{"compound": "Sc2WRu3", "space_group": "Cmmm", "method": "r²SCAN", "interband ε2 (3 eV)": 21, "interband ε2 (5 eV)": 15}
{"compound": "BaF8PuRb2", "space_group": "I-4m2, No. 119", "method": "r2SCAN+U", "nearest neighbours (Pu–F) [Å]": 2.28, "nearest neighbours (Ba–F) [Å]": 2.69, "nearest neighbours (Rb–F) [Å]": 2.78}